First-principles data

Fe8Si in I4/mmm, (101) surface, 9.3 Å film
functional: vdW-DF-cx
work function: 3.9 eV

InGa7As8 in Pm, neutral As vacancy (site 8 of 8), 32-atom cell, from the pure elements
functional: PET-MAD-S 1.6+D3(BJ) (machine-learned potential)
defect formation energy: 3.8 eV

Pd6BBi2 in Fm-3m, cubic, (111) slab, 4.8 Å film
functional: r2SCAN
work function: 4.5 eV

Zn2Ni3W in P4/mmm, tetragonal, (110) slab, 7.5 Å film
functional: PBEsol
γ_surf: 2.4 J m-2

PtTaS2Se2 in P3m1, trigonal, V_Se^0 defect (next to 3 Pt), 24-atom cell, from the pure elements
functional: HSE06
remark: doubtful: it includes the strain energy of another functional's geometry
defect formation energy: 1.7 eV

Mg2Zn5O7 in C2/m, Ag substituting for Zn (site 1 of 3), 1 in 15
functional: HSE06
computed gap between the highest occupied and lowest unoccupied levels: 1.720 eV
total spin moment ms of the cell: 1 μ_B
largest single-site spin moment (m_max): 0.489 μ_B

Sr2MgPoO6 in C2/m, Bi substituting for Po, 1 in 4
functional: LDA
remark: doubtful
total spin moment ms of the cell: 0.106 μ_B
largest single-site spin moment (m_max): 0.014 μ_B

In8TeS2Se5 in Pm, sheet, 2 layers
functional: BEEF-vdW
computed E_gap: 1.1 eV

PdCoFeMn in P4mm, tetragonal, (110) slab, 5.8 Å film
functional: r2SCAN
net magnetic moment μ: 2.3 μB per atom

Ir2RhTe6 in C2/m, monoclinic
functional: PBEsol
formation energy: -0.3 eV atom⁻¹

MnCrSb2O8 in Cmmm, orthorhombic
functional: r2SCAN+rVV10
remark: not the ground state
computed E_gap: 0.1 eV

PrKS2 in R-3m, rhombohedral, Bi_Pr defect, 1 in 7
functional: PBEsol
a: 4.136 angstrom
c-axis length: 21.69 angstrom
average nearest-neighbor distance at the 6-coordinate dopant site: 2.835 angstrom
volumetric strain based on volume per atom: -0.068 %